First-principles data

Li4Ta7Nb5O32 (P1)
functional: r²SCAN
formation energy: -3.0 eV per atom

Nb3VRh4In2 (Amm2)
functional: PBEsol
formation energy: -0.3 eV per atom

Sr2Pd6Sn (C2/m)
functional: BLYP
formation energy: -0.7 eV per atom

potassium hexafluoroiridate(V) (KIrF6) (R-3m)
functional: mBEEF
remark: doubtful: it includes the strain energy of another functional's geometry
formation energy: -2.1 eV per atom

CdHgMg4S4Se2 (Pm)
functional: WC
formation energy: -1.1 eV per atom

Cs2IrCl4I2 (I4/mmm)
functional: SCAN+rVV10
remark: doubtful: it includes the strain energy of another functional's geometry
formation energy: -1.4 eV per atom

Ge4Ga4Bi4Se3S (P3m1)
functional: r2SCAN+D3(BJ)
formation energy: -0.2 eV per atom

LiNaPb2Br6 (R3)
functional: HSE06
formation energy: -1.3 eV per atom

BaAu2SnSe3S (P1)
functional: PET-OMat-S (machine-learned potential)
formation energy: -0.7 eV per atom

HfTi2Cu3Ga3 (Amm2)
functional: r²SCAN
formation energy: -0.4 eV per atom

IrCoPtAl (P4mm)
functional: PET-OMat-S (machine-learned potential)
formation energy: -0.5 eV per atom

Ca4GeTeSe4 (I4/m)
functional: HSE06
formation energy: -1.7 eV per atom

Ag6SnSb (P-6m2)
functional: r2SCAN-L
formation energy: 0.0 eV per atom

YCu4Ga6 (P-6m2)
functional: MACE-MPA-0 (machine-learned potential)
formation energy: -0.2 eV per atom

ordered Mn2Ga0.5Al0.5 (Cmmm)
functional: r²SCAN
remark: doubtful: a missing or small moment may come from starting with too little spin, or none
formation energy: 0.1 eV per atom

NiCu8 (I4/mmm)
functional: WC
remark: doubtful: it includes the strain energy of another functional's geometry
formation energy: 0.0 eV per atom

Ti2TeSe6 (C2/m), two-dimensional crystal, 1L
functional: MS-B86bl
remark: doubtful: it includes the strain energy of another functional's geometry
formation energy: -0.7 eV per atom

BaAu2GaGe (I-4m2)
functional: PBEsol
formation energy: -0.6 eV per atom

PtCo2RuAl4 (I4/mmm)
functional: r²SCAN
formation energy: -0.7 eV per atom

zinc metagermanate ilmenite
functional: HSE06
formation energy: -1.6 eV per atom

CdHg2Zn2Se5 (I-4m2)
functional: r²SCAN
formation energy: -0.6 eV per atom

HfRe2 (P63/mmc)
functional: PBEsol
formation energy: -0.4 eV per atom

ZnBr2 (I-42d)
functional: PBEsol
formation energy: -1.0 eV per atom
experiment: ZnBr2 (I41/acd): formation enthalpy = -328.7 kJ/mol (298 K)

VPd (Pnma)
functional: SevenNet-l3i5 (machine-learned potential)
formation energy: -0.2 eV per atom

CrMn2Si (P4/mmm)
functional: PBEsol
formation energy: -0.3 eV per atom

Nb4Ru5Ni (C2/m)
functional: r²SCAN
formation energy: -0.3 eV per atom

Ti2MoSb (P4/mmm)
functional: HSE06
remark: doubtful: it includes the strain energy of another functional's geometry
formation energy: -0.4 eV per atom

MnFe7 (I4/mmm)
functional: BEEF-vdW
remark: doubtful: it includes the strain energy of another functional's geometry
formation energy: 0.1 eV per atom

In3Ga3Se4Te2 (Cm), sheet, 1 layer
functional: r2SCAN+D4
remark: doubtful: it includes the strain energy of another functional's geometry
formation energy: -0.5 eV per atom

ordered Hf0.5Ti0.5S2 (C2/m)
functional: r2SCAN+rVV10
formation energy: -1.7 eV per atom

iridium diphosphide (IrP2) (P21/c)
functional: N12
formation energy: -0.7 eV per atom

Hf2TiRu4Al (Pmmm)
functional: HSE06
formation energy: -1.0 eV per atom